Simulation summary

We ran hybrid DFT (HSE06) on substitutional Hg on the Al site (HgAl) in corundum (Al2O3) (charge +2, spin 1/2, about C1 symmetry, nucleus: O with 3 Al at 1.89 to 2.02 Å and 1 Hg at 2.00 Å, 2.82 Å from the atom with the most spin) and found that its isotropic ¹⁷O hyperfine coupling a is -6.51 MHz, its axial ¹⁷O hyperfine coupling b (A∥ = a + 2b) is -7.52 MHz, its quadrupole coupling eQVzz/h of ¹⁷O is -10.4 MHz, its field-gradient asymmetry η is 0.31, its net spin on the atom (in its Voronoi cell) is 0.037 electrons and its net s spin on the atom (in its PAW sphere) is 0.001 electrons.
We ran DD-PBE0 on HSE06 geometries on a Sc–S defect pair (ScHf–SO) in monoclinic HfO2 (space group P2_1/c) (charge 0, spin 1/2, on the O site with 3 Hf at a mean 2.08 Å, about C1 symmetry, nucleus: O with 4 Hf at 2.15 to 2.26 Å, 2.84 Å from the atom with the most spin) (remark: this charge is never the stable one) and found that its isotropic ¹⁷O hyperfine coupling a is -16.1 MHz, its axial ¹⁷O hyperfine coupling b (A∥ = a + 2b) is -6.98 MHz, its quadrupole coupling eQVzz/h of ¹⁷O is -0.57 MHz and its net spin on the atom (in its Voronoi cell) is 0.046 electrons.
We ran PBEsol on HSE06 geometries on a vacancy–Mg defect pair (VO–MgHf) in HfZrO4 (space group Pc) (polar orthorhombic phase, Hf and Zr in alternate (001) planes, charge +1, spin 1/2, on the O site with 2 Hf and 1 Zr at a mean 2.11 Å, about C1 symmetry, nucleus: O with 1 Hf at 2.09 Å and 2 Zr at 2.09 to 2.15 Å, 2.62 Å from the atom with the most spin) (remark: this charge is never the stable one) and found that its isotropic ¹⁷O hyperfine coupling a is -4.01 MHz, its axial ¹⁷O hyperfine coupling b (A∥ = a + 2b) is -8.10 MHz, its quadrupole coupling eQVzz/h of ¹⁷O is 1.06 MHz and its net spin on the atom (in its Voronoi cell) is 0.050 electrons.
When a N–B defect pair (NO–BMg) in rock-salt MgO (charge +1, spin 1/2, about Cs symmetry, nucleus: O with 6 Mg at 2.00 to 2.14 Å, 3.18 Å from the atom with the most spin, mean of 2 alike) is calculated with DD-PBE0 on HSE06 geometries (remark: this charge is never the stable one), the isotropic ¹⁷O hyperfine coupling a is 0.15 MHz, the axial ¹⁷O hyperfine coupling b (A∥ = a + 2b) is -0.78 MHz, the quadrupole coupling eQVzz/h of ¹⁷O is -0.35 MHz and the net spin on the atom (in its Voronoi cell) is 0.003 electrons.
We ran r²SCAN on HSE06 geometries on Ca on Zr's site next to Ta on Zr's site in monoclinic ZrO2 (space group P21/c) (charge -2, spin 1/2, about C1 symmetry, nucleus: O with 1 Zr at 1.98 Å, 1 Ta at 2.00 Å and 1 Ca at 2.35 Å, 2.0 Å from the atom with the most spin) (remark: in a test radical the isotropic part was over 25% off the all-electron value) and found that its isotropic ¹⁷O hyperfine coupling a is 2.89 MHz and its axial ¹⁷O hyperfine coupling b (A∥ = a + 2b) is -1.65 MHz.
We ran PBEsol on HSE06 geometries on a Ti–P defect pair (TiHf–PSi) in hafnon (HfSiO4) (charge -3, spin 1, about C1 symmetry, nucleus: O with 1 Si at 1.61 Å, 1 Hf at 2.06 Å and 1 Ti at 2.24 Å, 2.24 Å from the atom with the most spin) and found that its isotropic ¹⁷O hyperfine coupling a is -2.23 MHz, its axial ¹⁷O hyperfine coupling b (A∥ = a + 2b) is -0.73 MHz, its quadrupole coupling eQVzz/h of ¹⁷O is -3.01 MHz and its net spin on the atom (in its Voronoi cell) is 0.022 electrons.
When substitutional Cr on the Ti site (CrTi) in anatase (TiO2) (charge +1, spin 1/2, about Cs symmetry, nucleus: O with 1 Cr at 1.90 Å and 2 Ti at 1.96 to 1.98 Å, 1.9 Å from the atom with the most spin, mean of 2 alike) is calculated with PBEsol on HSE06 geometries, the isotropic ¹⁷O hyperfine coupling a is 2.42 MHz, the axial ¹⁷O hyperfine coupling b (A∥ = a + 2b) is -5.78 MHz, the quadrupole coupling eQVzz/h of ¹⁷O is -2.91 MHz and the net spin on the atom (in its Voronoi cell) is 0.024 electrons.
When substitutional K on the Ga site (KGa) in β-Ga2O3 (charge +1, spin 3/2, on the Ga site with 4 O at a mean 1.84 Å, about C1 symmetry, nucleus: O with 3 Ga at 1.86 to 1.99 Å, 5.31 Å from the atom with the most spin) is calculated with r²SCAN on HSE06 geometries (remark: a lower, rearranged state exists; in a test radical the isotropic part was over 25% off the all-electron value), the isotropic ¹⁷O hyperfine coupling a is -18.1 MHz and the axial ¹⁷O hyperfine coupling b (A∥ = a + 2b) is -17.4 MHz.
When substitutional Tc on the Si site (TcSi) in low quartz (SiO2) (charge 0, spin 1/2, about C2 symmetry, nucleus: O with 2 Si at 1.61 to 1.62 Å, 3.44 Å from the atom with the most spin, mean of 2 alike) is calculated with PBEsol on HSE06 geometries (remark: the ground state is unsure), the isotropic ¹⁷O hyperfine coupling a is -0.80 MHz, the axial ¹⁷O hyperfine coupling b (A∥ = a + 2b) is -0.34 MHz, the quadrupole coupling eQVzz/h of ¹⁷O is -5.06 MHz and the net spin on the atom (in its Voronoi cell) is 0.001 electrons.
We ran hybrid DFT (HSE06) on Y on Ge's site in alpha-quartz GeO2 (space group P3121) (charge 0, spin 1/2, about C1 symmetry, nucleus: O with 1 Ge at 1.81 Å and 1 Y at 2.48 Å, with the most spin) (remark: a lower, rearranged state exists) and found that its isotropic ¹⁷O hyperfine coupling a is -45.0 MHz, its axial ¹⁷O hyperfine coupling b (A∥ = a + 2b) is -135 MHz, its quadrupole coupling eQVzz/h of ¹⁷O is -14.2 MHz, its field-gradient asymmetry η is 0.81, its net spin on the atom (in its Voronoi cell) is 0.925 electrons and its net s spin on the atom (in its PAW sphere) is 0.012 electrons.